wurtzite gallium nitride, Sc_Ga–N_i, charge +2, spin 1/2, about Cs symmetry, nucleus: Ga with 4 N at 1.91 to 2.01 Å, 4.54 Å from the atom with the most spin, mean of 2 alike by DD-PBE0 on HSE06 geometries (remark: the isotropic part lacks core polarization) => Fermi contact term for ⁶⁹Ga 7.84 MHz, b(⁶⁹Ga) (axial hf term, A∥ = a + 2b) 1.24 MHz